First-principles data

When SrPdAl4 (Pmma) is calculated with r²SCAN, the reflectance (450 nm) is 62 %, the reflectance (550 nm) is 59 %, the reflectance (633 nm) is 60 % and the reflectance (650 nm) is 61 %.
When CsLiRe2O8 (P-3m1) is calculated with r²SCAN, the r2SCAN gap without the coupling is 4.73 eV.
We ran r2SCAN+rVV10 on Cs4HBr2F (P2/m) and found that its distance to the next valence band is 1.44 eV.
When Ti4Co5Ga (P4/mmm) is calculated with r²SCAN, the plasma frequency is 3.66 eV, the rms Fermi velocity is 3.80 ×10⁵ m/s, the resistivity times mean free path is 14.7 ×10⁻¹⁶ Ω m², the lowest plasma frequency is 2.86 eV, the highest plasma frequency is 4.01 eV and the resistivity times mean free path along best axis is 12.4 ×10⁻¹⁶ Ω m².
When PaOI (C2/m) is calculated with r2SCAN+rVV10, the states at Fermi level with spin-orbit coupling is 0.29 per eV per atom.
We ran r²SCAN on Na5Cd3F12 (P-62m) and found that its formation energy is -2.56 eV per atom.
When Sr2NiIr3As4 (P-4m2) is calculated with r²SCAN, the absorption of a small sphere in water (400 to 700 nm) is 25 μm²/μm³ and the absorption of a small sphere in water (700 to 1350 nm) is 6.7 μm²/μm³.
When Y2PdAs2 (P63mc) is calculated with r²SCAN, the interband ε2 (0.5 eV) is 0.16, the interband ε2 (0.75 eV) is 0.85, the interband ε2 (1 eV) is 6.3, the interband ε2 (1.25 eV) is 14, the interband ε2 (1.5 eV) is 22 and the interband ε2 (2 eV) is 16.